DFT results

compound, space group, theory, remark, compression modulus [GPa]
AlTlAgCuS4, "I-4, #82", PBEsol, -, 70
Al5PdCo4, "P4/mmm, #123", PBEsol, -, 188
Al4Pd3Mn, "P4/mmm, #123", PBEsol, -, 166
SnNbTi2, "Ama2, #40", PBEsol, -, 140
RuMn4Nb5, "P4/mmm, #123", PBEsol, -, 244
CdSbP, C2, PBEsol, -, 40
VTi2ZrN4, "R-3m, #166", MACE-MPA-0 (machine-learned potential), -, 257
Pt8Al, I4/mmm, PET-OMat-S (machine-learned potential), -, 231
Al2CuNi3Hf2, "P3m1, #156", PBEsol, -, 163
Ga2CoIr, "P4/mmm, #123", PET-OMat-S (machine-learned potential), -, 188
Cd3HgSn2Si2P8, C2, PET-MAD-S 1.6 (machine-learned potential), -, 67
PbSn2InCo2, "Cmmm, #65", SevenNet-l3i5 (machine-learned potential), -, 87
ZnHgMg2S4, "I-42m, #121", WC, -, 64
PdNi2Sn, P4/mmm, HSE06, -, 174
Hf2Ti3Cr2N7, "R3m, #160", MACE-MPA-0 (machine-learned potential), -, 238
Ca3LaGe2, Pmc21, PBEsol, -, 41
Pd2Ni6N, Fm-3m, SevenNet-l3i5 (machine-learned potential), -, 203
CuPt4Fe3, "P4/mmm, #123", PBEsol, -, 229
Nb4WC2N3, P3m1, PBEsol, -, 326
CdZn4S3Se2, I-4m2, PBEsol, -, 70
InMn, "P4/mmm, #123", HSE06, doubtful, 59
Al4InPSb4, "I-4, #82", PBEsol, -, 57
AgRhCaSrN, "Pmmm, #47", LDA, -, 90
Ga3WHf2, "R-3m, #166", HISS, -, 167
Ni2AlSiGe2, P1, SevenNet-l3i5 (machine-learned potential), -, 132
Sb2ScAlO6, "R3m, #160", r²SCAN, -, 101
Al2AgMn, "P4/mmm, #123", PET-OMat-S (machine-learned potential), -, 109
Na2LiRh3S6, R-3, PBEsol, -, 74
V6CrOs3Ru2, Immm, PBEsol, -, 292
Fe5VTi4, "P4/mmm, #123", PET-OMat-S (machine-learned potential), -, 185
HgCdMg2Te3Se, "P1, #1", r²SCAN, -, 41
Ga2Al2InSb5, "Imm2, #44", MACE-MPA-0+D3(BJ) (machine-learned potential), -, 54